Calculated properties

| Formula | Case | Theory | Remark | Energy of the heaped or upright form less the flat-lying form [eV] |
|---|---|---|---|---|
| a 4-atom Mo cluster on β-Si3N4(10-10) with 4.5 NH2 and 4.5 NH per nm² | unreacted with the surface | r2SCAN+rVV10 | this method missed its lab check; may include a change of the surface itself; rests on an intact structure that is metastable against reacting with the surface | -0.19 |